Calculated properties

gas-phase protolysis NiCp2 + PH3 → Ni(PH2)Cp + CpH by ωB97X-D3(BJ) => entropy change of the reaction at 298 K and 1 bar 58.6 J/(mol K), ZPE correction to ΔH_rxn 5.6 kJ/mol
niobium arsenide (NbAs) in I41md, free-standing (112) slab, 1.13 nm thick,, 10 atomic planes, asymmetric terminations, Nb-terminated upper surface with an ordered array of 3.2 F adatoms per nm², 300 K, current parallel to [1-10], site-projected within atomic spheres by DFT-r2SCAN (remark: magnetic here, unlike the bulk, perhaps spuriously; functionals differ widely on its moments; very sensitive to the Fermi level) => fraction of the ballistic conductance carried by layer 6 from the top (As) 1.2 %, fraction of the ballistic conductance carried by layer 7 from the top (Nb) 14.7 %, fraction of the ballistic conductance carried by layer 8 from the top (As) 1.6 %, fraction of the ballistic conductance carried by layer 9 from the top (Nb) 21.6 %, fraction of the ballistic conductance carried by layer 10 from the top (As) 1.5 %
hydroxylated α-Al2O3(0001), with 15.3 bridging OH per nm², C atom (in C9H24N3Zr; bonded to 2 H, N and C; one of 3 alike) of the adsorbed product of the step O-H* + Zr(NEtMe)4 → O-Zr(NEtMe)3* + HNEtMe, coverage 0.73 per nm² by HSE06 ΔSCF on r2SCAN+rVV10 geometries (remark: its lab check passed, but had no case like this; the product may have lower forms) => C 1s binding energy (referenced to the vacuum level of the adsorbate-free surface, calibrated to one measured line) 289.36 eV
amorphous SiO2 with 2.1 OSiMe3 and 2.1 OH per nm², C atom (in C11H20O2; bonded to 3 H and C; one of 6 alike) of reacted 2,2,6,6-tetramethyl-3,5-heptanedione (enol) (turned into C12H23O2 (with CH3 from the slab, on Si)), coverage 0.69 per nm² by PBEsol ΔSCF on r2SCAN+rVV10 geometries (remark: its lab check passed, but had no case like this; one small patch, and a learned potential made the glass; the surface is metastable, as it has a lower form; other products may be lower) => C 1s binding energy (referenced to the vacuum level of the adsorbate-free surface, calibrated to one measured line) 289.37 eV